WNiFe2 (space group P4/mmm, No. 123)
functional: PBEsol
ρ_calc: 12.84 g cm⁻³
mean NN distance: 2.519 Å
mean bond length at the Fe site for 12-fold coordination: 2.530 Å
mean bond length at the Ni site for 12-fold coordination: 2.530 Å

La8CoPd3 (space group R-3m)
functional: PBEsol
ρ_calc: 7.038 g cm⁻³
mean NN distance: 2.800 Å
a-axis lattice constant: 8.637 Å
c lattice constant: 16.32 Å
mean bond length at the Pd site for 6-fold coordination: 2.924 Å
mean bond length at the Co site for 6-fold coordination: 2.754 Å

Co2CuAg3Al4 (space group Amm2)
functional: PBEsol
ρ_calc: 7.002 g cm⁻³
mean NN distance: 2.667 Å
a-axis lattice constant: 3.885 Å
unit-cell edge length b: 3.887 Å
c lattice constant: 19.25 Å
mean bond length at the Cu site for 12-fold coordination: 2.684 Å

Ba4Sr4CuAg3Sb4 (space group P-43m)
functional: r²SCAN
ρ_calc: 5.487 g cm⁻³
mean NN distance: 3.510 Å
a-axis lattice constant: 8.127 Å
mean bond length at the Ag site for 8-fold coordination: 3.523 Å
mean bond length at the Cu site for 8-fold coordination: 3.507 Å

Ag2Au6Sn (space group Imm2)
functional: r²SCAN
ρ_calc: 15.49 g cm⁻³
mean NN distance: 2.906 Å
a-axis lattice constant: 4.179 Å
unit-cell edge length b: 8.821 Å
c lattice constant: 8.819 Å
mean bond length at the Au site for 12-fold coordination: 2.942 Å

Co3Fe2Si3 (space group Amm2, No. 38)
functional: PBEsol
ρ_calc: 7.488 g cm⁻³
mean NN distance: 2.338 Å
a-axis lattice constant: 3.633 Å
unit-cell edge length b: 7.270 Å
c lattice constant: 6.260 Å
mean bond length at the Fe site for 8-fold coordination: 2.406 Å

Te4O4Se3S (space group Cm, No. 8)
functional: HSE06+D3
ρ_calc: 5.566 g cm⁻³
mean NN distance: 2.127 Å
a-axis lattice constant: 8.875 Å
unit-cell edge length b: 7.251 Å
c lattice constant: 8.545 Å
conventional-cell β: 113.8 °

CaSr2AsPO8 (space group R3m, No. 160)
functional: r²SCAN
ρ_calc: 4.395 g cm⁻³
mean NN distance: 1.796 Å
a-axis lattice constant: 5.464 Å
c lattice constant: 19.70 Å
mean bond length at the P site for 4-fold coordination: 1.547 Å
mean bond length at the As site for 4-fold coordination: 1.687 Å

VCu2Se4 (space group P-42m, No. 111)
functional: r2SCAN+D3(BJ)
ρ_calc: 5.120 g cm⁻³
mean NN distance: 2.320 Å
a-axis lattice constant: 5.505 Å
c lattice constant: 5.287 Å
mean bond length at the Se site for 3-fold coordination: 2.351 Å

Cd8Zn2SeS7Te2 (space group C2)
functional: r²SCAN
ρ_calc: 5.026 g cm⁻³
mean NN distance: 2.533 Å
a-axis lattice constant: 5.948 Å
unit-cell edge length b: 29.67 Å
c lattice constant: 5.948 Å
conventional-cell β: 90.14 °

ScYS3 (space group Cmcm, No. 63)
functional: r²SCAN
ρ_calc: 3.686 g cm⁻³
mean NN distance: 2.588 Å
a-axis lattice constant: 3.721 Å
unit-cell edge length b: 12.12 Å
c lattice constant: 9.196 Å
mean bond length at the Sc site for 6-fold coordination: 2.573 Å
measured: ScYS3 (orthorhombic, Pna21): density 3.63 g/cm³ (single crystal, X-ray density)

Al4TeS3 (space group Pm-3m)
functional: r²SCAN
ρ_calc: 3.546 g cm⁻³
mean NN distance: 2.688 Å
a-axis lattice constant: 5.376 Å
mean bond length at the Te site for 6-fold coordination: 2.688 Å
mean bond length at the S site for 6-fold coordination: 2.688 Å